Calculated properties

Q: What does DFT-HSE06 give for HfRhZr2 (P4/mmm)?
A: The elastic stiffness coefficient c13 is 96.43 GPa, the elastic stiffness coefficient c33 is 171.5 GPa, the elastic stiffness coefficient c44 is 47.56 GPa, the Poisson's ratio (Hill) is 0.343, the polycrystalline longitudinal sound velocity is 4.434 km s⁻¹ and the polycrystalline transverse sound velocity is 2.170 km s⁻¹.

Q: What does DFT-PBEsol give for AsRbSn (P3m1)?
A: The elastic stiffness coefficient c13 is 15.60 GPa, the elastic stiffness coefficient c33 is 39.41 GPa, the elastic stiffness coefficient c44 is 14.20 GPa, the Poisson's ratio (Hill) is 0.265, the polycrystalline longitudinal sound velocity is 3.165 km s⁻¹ and the polycrystalline transverse sound velocity is 1.789 km s⁻¹.